Calculated properties

- InGa3P2Sb2 (P-4m2), -3% biaxial strain in the (001) plane, other dimensions held: DFT (r2SCAN) min. optical phonon freq. at Γ (imag. as negative) 47.56 cm-1
- tetragonal AgIrTi$_2$ (#123): hybrid DFT (HSE06) min. optical phonon freq. at Γ (imag. as negative) -79.44 cm-1
- Gd3ScO (Pm-3m): DFT-PBEsol (remark: not the ground state) min. optical phonon freq. at Γ (imag. as negative) 98.90 cm-1
- hexagonal ZrSe (#187), in the unit cell of ZrTe: PET-MAD-S 1.6 (machine-learned potential) min. optical phonon freq. at Γ (imag. as negative) 147.1 cm-1